Q: What does r²SCAN+rVV10 give for the band of the symmetric Hf-O stretch of O bonded to two Hf (mixed with the skeletal bend at Hf bonded to three Cl and two O; one mode per cell) at the reacting site after the step Hf-O-H* + HfCl4 → Hf-O-HfCl3* + HCl (earlier: HfCl4 binds at O-H and loses Cl as HCl, then H2O replaces the grafted group's Cl with OH, releasing HCl (three times)) on SiO2(101) (α-cristobalite, 4.9 single silanols/nm²) (in-plane cell area of 1.6 nm²) (remark: the product may have lower forms; less sure, as it couples to atoms that were held)?
A: The share of the named motion in the band is 30 %.

Task: estimate the r²SCAN+rVV10 result for the band of the rock of CH3 bonded to Si (mixed with the antisymmetric Si-C stretch of CH3 bonded to Si; the 2nd highest in wavenumber of 3 such; 2 modes per cell) at the reacting site after the step O-H* + SiMe3(NMe2) → O-SiMe3* + HNMe2 on Si(100)-(2×1), with one OH and one H on each dimer, and every OH on the same side of the row (1.2 nm² cell) (remark: the product may have lower forms).
Answer: share of the named motion in the band 61 %

Q: What does r²SCAN+rVV10 give for the band of the rock of CH3 bonded to Si (mixed with the antisymmetric Si-C stretch of CH3 bonded to Si; the 3rd highest in wavenumber of 3 such; 2 modes per cell) at the reacting site after the step O-H* + SiMe3(NMe2) → O-SiMe3* + HNMe2 on hydroxylated wurtzite ZnO(0001), with 5.6 bridging OH per nm² (1.1 nm² cell) (remark: the slab has an unscreened polarization field; the product may have lower forms)?
A: The share of the named motion in the band is 69 %.

Q: What does r²SCAN+rVV10 give for the band of the Si-Cl stretch of Cl bonded to Si (mixed with the motion of the slab's own bonds; one mode per cell) at the reacting site after the step O-H* + SiH2Cl2 → O-SiH2Cl* + HCl on α-Al2O3(0001) (hydroxylated, bridging OH: 15.3 nm⁻²) (in-plane cell area of 1.4 nm²) (remark: the product may have lower forms; less sure, as it couples to atoms that were held)?
A: The share of the named motion in the band is 43 %.

Task: estimate the r²SCAN+rVV10 result for the band of the Hf-F stretch of F bonded to two Hf (mixed with the antisymmetric Hf-F stretch of F bonded to three Hf; skeletal bend at Hf bonded to five F and three O; 6 modes per cell) on fluorinated monoclinic HfO2(-111), with 18.3 F per nm² (in-plane cell area of 1.3 nm²) (remark: less sure, as it couples to atoms that were held).
Answer: share of the named motion in the band 49 %

Task: estimate the r²SCAN+rVV10 result for the band of the Si-N stretch of NH2 bonded to Si (mixed with the motion of the slab's own bonds; one mode per cell) at the reacting site before the step N-MoF5* + N2H4 → N-MoF4(NHNH2)* + HF (earlier: MoF6 binds at N-H and loses F as HF; one surface proton had also moved) on β-Si3N4(0001) with surface densities of 6.0 nm⁻² for NH2 and 6.0 nm⁻² for NH (in-plane cell area of 1.5 nm²) (remark: less sure, as it couples to atoms that were held).
Answer: share of the named motion in the band 59 %

Task: estimate the r²SCAN+rVV10 result for the band of the skeletal bend at Mo bonded to C, Cl and two O (mixed with the Mo-Cl stretch of Cl bonded to Mo; one mode per cell) at the reacting site after the step C-H* + MoO2Cl2 → C-MoO2Cl* + HCl on diamond(111), with one H on each top C atom (0.9 nm² cell) (remark: the product may have lower forms; less sure, as it couples to atoms that were held).
Answer: share of the named motion in the band 79 %

Task: estimate the r²SCAN+rVV10 result for the band of the skeletal bend at Mo bonded to five F and three Ru (mixed with the skeletal bend at Ru bonded to F and 9 Ru; Ru-F stretch of F bonded to Mo and Ru; 5 modes per cell) at the reacting site after the step MoF6 → MoF5* + F* on bare Ru(0001) surface (in-plane cell area of 1.0 nm²) (remark: the product may have lower forms).
Answer: share of the named motion in the band 38 %

Q: What does r²SCAN+rVV10 give for the band of the bend of CH bonded to two C (mixed with the bend of CH bonded to two C and Cu; the 7th highest in wavenumber of 8 such; one mode per cell) at the reacting site after the step aniline → NHPh* + H* (aniline dissociates at a bond to H) on bare Cu(111) surface (in-plane cell area of 0.9 nm²) (remark: the product may have lower forms)?
A: The share of the named motion in the band is 50 %.

Task: estimate the r²SCAN+rVV10 result for the band of the rock of CH3 bonded to Si (mixed with the antisymmetric Si-C stretch of CH3 bonded to Si; the 3rd highest in wavenumber of 3 such; 3 modes per cell) at the reacting site after the step O-H* + SiMe3(NMe2) → O-SiMe3* + HNMe2 on Ge(100)-(2×1), with one OH and one H on each dimer, and every OH on the same side of the row (1.3 nm² cell) (remark: the product may have lower forms).
Answer: share of the named motion in the band 69 %

Task: estimate the r²SCAN+rVV10 result for the band of the wag of NH2 bonded to Al and Hf (mixed with the twist of NH2 bonded to Al and Hf; one mode per cell) at the reacting site after the step N-H* + HfCl4 → N-HfCl3* + HCl on saturated AlN(10-10) with one Al–NH2 bond per topmost Al and one N–H bond per topmost N (in-plane cell area of 0.9 nm²) (remark: noisy force constants; the product may have lower forms).
Answer: share of the named motion in the band 51 %

Q: What does r²SCAN+rVV10 give for the band of the up-and-down vibration of H bonded to three W (mixed with the in-plane vibration of H bonded to three W; one mode per cell) at the reacting site before the step Cl* + H* → HCl (earlier: HCl dissociates at a bond to H) on bare W(110) surface (in-plane cell area of 1.1 nm²)?
A: The share of the named motion in the band is 60 %.